At the r²SCAN+D3(BJ) level, cubic antiperovskite Sr3GeO in Pm-3m (using the Sr3SnO cell parameters) shows a computed VBM–CBM gap of 0.20 eV.
At the PET-OMat-S (machine-learned potential) level, Pb2CaTe3 in Immm shows an arithmetic mean of the Voigt and Reuss shear moduli of 20.59 GPa, a Young's modulus (Voigt–Reuss–Hill average) of 52.37 GPa, a ν_VRH of 0.272, a v_L (polycrystal) of 3.136 km s⁻¹, an isotropic aggregate V_S of 1.756 km s⁻¹ and a θ_D from elastic constants of 178.4 K.
At the HSE level, KSc2F7 in Cmmm shows a computed VBM–CBM gap of 8.32 eV.
At the GGA-PBEsol level, NbBaNO2 in P4mm shows an atomic volume of 14.2 Å3/atom.
At the HSE level, WZrSe4 in P2/m shows a N(E) within ~0.2 eV of E_F of 0.470 states/eV per atom.
At the r²SCAN level, ordered In0.6Al0.4P0.4As0.6 in R3m (+1% (0001) biaxial strain, out-of-plane dimension fixed) (remark: without LO-TO splitting) shows a top zone-centre optical mode of 428 cm-1.
At the HSEsol level, PtMo3Nb4 in Pmmm ((001) biaxial strain, ε = +4.5%) shows a N(E) within ~0.2 eV of E_F of 0.528 states/eV per atom, a strain energy per atom of 69.77 meV per atom and an average in-plane stress (tensile positive) of 13.97 GPa.
At the HSE level, SnPb3STe3 in R3m shows a lattice parameter a of 4.478 angstrom, a unit cell dimension c of 44.04 angstrom, a mass density of 7.524 g/cm3, a mean NN distance of 3.109 angstrom, a d_min(Te–first shell) of 3.124 angstrom and a longest center-to-vertex distance in the Te coordination polyhedron of 3.306 angstrom.
At the DFT-LDA level, pseudocubic Si3P4 in P-43m shows a hole effective mass (harmonic mean over directions) of 0.296 m_0.
At the HSE level, FePdNi4 in F-43m shows a computed VBM–CBM gap of 0.00 eV.
According to r²SCAN+D4+SOC, ZnGaLa in C2/m has an E_f of -0.61 eV atom⁻¹.
According to HSE, WC in Fm-3m (remark: without LO-TO splitting) has a top zone-centre optical mode of 407 cm-1.